Simulation summary

Crystal, Symmetry, System, Theory, Remark, Result
CaZnGe, "P63/mmc, no. 194", "Ni at the Zn position, 1 of 8 replaced", DFT (LDA), -, density of states within about 0.4 eV of the Fermi level 0.364 states/eV per atom
Sr2Fe2OS2F2, I4/mmm, "neutral O interstitial, 36-atom cell", DFT-r2SCAN, -, density of states within about 0.4 eV of the Fermi level 0.265 states/eV per atom; spin polarisation near the Fermi level -40.66 %; largest spin moment on one atom 3.601 μB
Ba4Mg5La, "P4/mmm, no. 123", -, mTASK, -, density of states within about 0.4 eV of the Fermi level 0.776 states/eV per atom
gamma-Ti3O5, -, "N at the O position (site 1 of 3), 1 of 20 replaced", DFT (LDA), -, density of states within about 0.4 eV of the Fermi level 0.630 states/eV per atom
Hf4Ta3MoNb4, I4mm, -, TM, -, density of states within about 0.4 eV of the Fermi level 1.377 states/eV per atom
Mo3Ag, "Cmmm, no. 65", "neutral antisite Ag on the Mo sublattice (8-fold site), cell size N_atoms = 36", DFT-PBEsol, -, density of states within about 0.4 eV of the Fermi level 0.710 states/eV per atom
NiAgIn4, "P4/mmm, no. 123", -, DFT-PBEsol, -, density of states within about 0.4 eV of the Fermi level 0.403 states/eV per atom
La2Rh4Ga3Al, "P-4m2, no. 115", "neutral antisite Rh on the Ga sublattice (5-fold site), cell size N_atoms = 30", HISS, -, density of states within about 0.4 eV of the Fermi level 0.407 states/eV per atom
Cu14ZnIn, "P4/mmm, no. 123", "neutral vacancy on the Cu sublattice (site 4 of 5), cell size N_atoms = 32", DFT-HSE06, -, density of states within about 0.4 eV of the Fermi level 0.237 states/eV per atom
Y2Pt3AuAl4, "P-4m2, no. 115", -, DFT-HSE06, -, density of states within about 0.4 eV of the Fermi level 0.483 states/eV per atom
ZrNb2MoS8, "P3m1, no. 156", "neutral vacancy on the S sublattice (site 6 of 8), cell size N_atoms = 36", DFT (LDA), "doubtful: the cells may differ in a second way, such as a distortion that only some of them made, so their differences needn't come from the stated change", density of states within about 0.4 eV of the Fermi level 0.601 states/eV per atom
VPt12Au3, "P4/mmm, no. 123", "neutral vacancy on the Pt sublattice (site 2 of 5), cell size N_atoms = 32", DFT-PBEsol, -, density of states within about 0.4 eV of the Fermi level 1.129 states/eV per atom